Computed values

crystal & symmetry & case & theory & remark & result \\
\hline
K3BP2(110) surface & C2/c & film thickness 12.3 Å & DFT-LDA & - & calculated band-gap energy 1.23 eV \\
IrPtTe6 & R-3 & - & optB88-vdW & - & DOS near E_F (about ±0.4 eV) 0.416 states/eV per atom \\
TiSe2O6 & P2_1/c & - & r2SCAN meta-GGA & - & average bond length from Ti to its 6 closest atoms 1.954 Å \\
Nb2Ir9Rh & P4/mmm & neutral Ir vacancy (site 4 of 4), 48-atom cell & HSE06 hybrid DFT & - & DOS near E_F (about ±0.4 eV) 0.581 states/eV per atom \\
wolframite InTaO4 & P2/c & substitutional Zn impurity at the In site, 1/4 substitution & r2SCAN+rVV10 & - & calculated widest band gap in the vicinity of the Fermi level 4.239 eV; calculated ε(lowest unoccupied) − ε(highest occupied) 0.000 eV \\
HfTiGe & P4/nmm & Zr substituting for Hf, 1 in 8 & BLYP & doubtful: it includes the strain energy of another functional's geometry & energy of substitution -0.25 eV \\
Ba2YInAg2S2Se4 & C2/m & - & DFT (PBEsol) & - & V/N 24.6 Å³ per atom \\
Ta2RuCo5 & Cmmm & substitutional Ag impurity at the Ru site, 1/4 substitution & MS-B86bl & doubtful: it includes the strain energy of another functional's geometry & energy of substitution 1.38 eV \\
Au2Ag6Sb(010) surface & Immm & film thickness 13.0 Å & HISS & doubtful: it includes the strain energy of another functional's geometry & surface energy γ 0.87 J/m^2 \\
Ba3LaAg4 & P4/mmm & neutral Ba-on-La antisite, 32-atom cell, from the pure elements & PET-OMAD-S (machine-learned potential) & - & defect formation enthalpy ΔH_f 0.56 eV \\
Ti2Pd2Sn & R-3m & (0001) surface, 4.7 Å film & PBEsol+DMFT & - & largest lasting magnetic moment of any d shell in the paramagnetic regime 0.469 Bohr magnetons; largest instantaneous d-electron local moment 1.709 Bohr magnetons; m*/m_band 1.326 \\
Cs3K2AuBi2 & C2/m & - & PBEsol0 & - & calculated band-gap energy 1.49 eV \\
Ag2GeS3(010) surface & Cc & film thickness 6.0 Å & HSEsol & doubtful: it includes the strain energy of another functional's geometry & surface energy γ 0.42 J/m^2 \\
Hf5Si3 & P6_3/mcm & substitutional Zr impurity at the Hf site (15-fold site), Zr doping level: 5% & BEEF-vdW & - & DOS near E_F (about ±0.4 eV) 0.514 states/eV per atom \\
Hf3GaN2 & P63/mmc & P substituting for N, 1 in 16 & r2SCAN+SOC & - & DOS near E_F (about ±0.4 eV) 0.345 states/eV per atom \\
CoPt2Ni & - & (100) film, about 9 Å thick ({110} on the underlying tetragonal axes), with Pd for the outermost Pt & DFT (PBEsol) & - & work function 4.98 eV \\
IrAu2Zn5 & I4/mmm & - & r2SCAN meta-GGA & - & a-axis length 4.017 Å; c lattice constant 14.53 Å; density 12.94 g cm⁻³; average nearest-neighbor distance ⟨d_NN⟩ 2.668 Å; smallest interatomic separation 2.642 Å \\
SrLa4Te5(100) surface & I4/mmm & film thickness 9.1 Å & HSEsol & doubtful: it includes the strain energy of another functional's geometry & surface energy γ 0.77 J/m^2 \\
BaMgAu(101) surface & P4/nmm & film thickness 7.9 Å & DFT (PBEsol) & - & surface energy γ 0.69 J/m^2 \\
U4Ir4GaSn & P4/m & - & DFT-LDA & - & total magnetic moment per atom 0.20 μ_B/atom \\
SrCoTeO5(010) surface & C2/c & film thickness 9.4 Å & DFT (PBEsol) & - & work function 4.70 eV \\
V4Ru3Co(110) surface & P4/mmm & film thickness 10.5 Å & DFT (PBEsol) & - & surface energy γ 2.54 J/m^2 \\
2H-TaSe2 & - & - & HSE06+D3(BJ) & doubtful: a reported test of magnetic order or of stability may not show what is said of it & DOS near E_F (about ±0.4 eV) 0.539 states/eV per atom \\
Pt2CoNi3Cu2Ru8 & I4mm & - & DFT (PBEsol) & - & ΔE_f 0.21 eV per atom \\
Ta6Nb(100) surface & C2/m & film thickness 15.4 Å & SevenNet-l3i5 (machine-learned potential) & - & surface energy γ 2.28 J/m^2 \\
Ir3PtGa4 & P4/mmm & Zn substituting for Ga (14-fold site), 1 in 16 & DFT (PBEsol) & - & DOS near E_F (about ±0.4 eV) 0.265 states/eV per atom \\
Ru2B3 & P6_3/mmc & substitutional F impurity at the B site (6-fold site), 1/24 substitution & r2SCAN meta-GGA & - & a-axis length 2.903 Å; c lattice constant 12.94 Å; average distance from the dopant site to its 6 nearest neighbors 2.291 Å; relative change in volume per atom 0.973 % \\
AgCu2(0001) surface & P3_112 & film thickness 13.0 Å & HSEsol & - & DOS near E_F (about ±0.2 eV) 0.258 states/eV per atom \\
CaNi3PdGa6 & Amm2 & - & DFT (PBEsol) & - & V/N 15.0 Å³ per atom \\
HfPt7(100) surface & I4/mmm & film thickness 9.9 Å & r2SCAN meta-GGA & - & work function 5.17 eV \\
ScZr4Se8 & R-3m & - & DFT-LDA & - & DOS near E_F (about ±0.4 eV) 0.433 states/eV per atom \\
Sr2CuCrO3S(100) surface & P4/nmm & film thickness 7.7 Å & r2SCAN meta-GGA & - & EA 2.07 eV \\